At the r2SCAN level, Li solute atom at an Pt lattice site, coherent TB on (111), in cubic Pt (Fm$\bar{3}$m, #225) shows a net atomic charge of Li from Bader analysis, site nearest the fault plane of 0.87 e, a nearest-neighbor distance of Li on the site nearest the fault plane of 2.743 Å, a Q$_{Bader}$(Li), far from the fault of 0.87 e, a distance between Li and its closest neighboring atom, far from the fault of 2.727 Å and a defect relaxation volume away from the fault, in the bulk-like region of -3.9 Å³.

According to r2SCAN, a single Li impurity in porous organosilicate glass (SiCOH) with methyl groups numbering two-thirds of the Si atoms (charge 0, mean over cells) (remark: the glass is a bond-switching model) has a Bader net charge q$_B$ of Li at the initial site of the migration path of 0.30 e, a net spin moment at the initial site of the migration path of 1 μ_B, a nearest-neighbour distance of Li in the initial state of migration of 2.05 Å and a strain energy of the glass in the initial state of migration of 0.20 eV.

At the r2SCAN level, amorphous MgAl$_2$O$_4$ with one added Li atom (charge +1, mean over cells' lowest sites) (remark: a learned potential made the glass) shows a Bader charge on the Li atom of 0.90 e and a net spin moment of 0 μ_B.

At the r²SCAN+rVV10 level, a single Li adatom on suspended graphene with one C vacancy, biaxially stretched by 4% (where it lands) shows a Bader charge on the Li atom of 0.90 e, a m$_{Hirshfeld}$(Li) of 0.09 μ_B, a net spin moment of 3 μ_B and a shortest Li–C distance d$_{min}$ of 2.11 Å.

At the r2SCAN level, amorphous La$_2$O$_3$ with one added Li atom (charge +1, mean over cells) (remark: a learned potential made the glass) shows a Bader net charge q$_B$ of Li at the initial site of the migration path of 0.88 e, a net spin moment at the initial site of the migration path of 0 μ_B, a nearest-neighbour distance of Li in the initial state of migration of 1.86 Å and a strain energy of the glass in the initial state of migration of 0.05 eV.

At the r2SCAN level, a lithium interstitial defect (Li$_{\mathrm{i}}$) in gallium nitride (GaN) (charge +1, atom: Li with 3 N at 1.95 Å and 6 Ga at 2.32 to 2.40 Å, part of the defect) shows a Li Bader charge q (ground state) of 0.81 e.

At the r²SCAN+rVV10 level, single Li atom on suspended single-layer 1H-MoTe$_2$ with one V_Te in the top face (where it lands from below) shows a Bader charge on the Li atom of 0.90 e, a m$_{Hirshfeld}$(Li) of 0.00 μ_B, a net spin moment of 1 μ_B and a shortest Li–Te distance d$_{min}$ of 2.67 Å.

According to r2SCAN, Li migration by the interstitial mechanism in TiTaN2 (I41/amd) (an ordered alloy) has a Bader charge on Li in the most stable configuration of 0.79 e, a magnetic moment of Li in the lowest-energy state of 0.0 μ_B, a ground-state relaxation volume of 9.9 Å³, a shortest Li–N interatomic distance in the most stable configuration of 1.79 Å, a shortest Li–Ti interatomic distance in the most stable configuration of 2.14 Å and a shortest Li–Ta interatomic distance in the most stable configuration of 2.24 Å.

At the r2SCAN level, a lithium interstitial defect (Li$_{\mathrm{i}}$) in cubic titanium nitride (TiN) (Fm$\bar{3}$m, #225) shows a Bader charge on Li of 0.79 e, a magnetic moment on the Li atom of 0.0 μ_B, a relaxation volume ΔV$_{rel}$ of 8.1 Å³, a closest Li-N contact of 1.82 Å and a closest Li-Ti contact of 2.09 Å.

According to r2SCAN, an extra Li atom in organosilicate glass (SiCOH) with CH$_2$ as a quarter of its bridges (charge +1, mean over cells' lowest sites) (remark: the glass is a bond-switching model) has a Bader charge on the Li atom of 0.92 e and a net spin moment of 0 μ_B.

At the r²SCAN+rVV10 level, single Li atom on freestanding monolayer 1H-WSe$_2$ with one W and three adjacent Se atoms removed from the upper face (where it lands from above) shows a Bader charge on the Li atom of 0.88 e, a m$_{Hirshfeld}$(Li) of 0.01 μ_B, a net spin moment of 1 μ_B, a shortest Li–Se distance d$_{min}$ of 2.44 Å and a shortest Li–W distance d$_{min}$ of 2.83 Å.

At the r²SCAN+rVV10 level, single Li atom on freestanding 1H-phase MoS$_2$ monolayer with two S vacancies on opposite faces at nearest sites (where it lands) shows a Bader charge on the Li atom of 0.92 e, a m$_{Hirshfeld}$(Li) of 0.01 μ_B, a net spin moment of 1 μ_B, a shortest Li–S distance d$_{min}$ of 2.55 Å and a shortest Li–Mo distance d$_{min}$ of 2.97 Å.